Simulation summary

## tungsten (W) [#223], He interstitial (He_i), another low site, He next to 4 W, 1.61 Å from the nearest ideal W site
r2SCAN results
d_min(He-W): 1.84 Å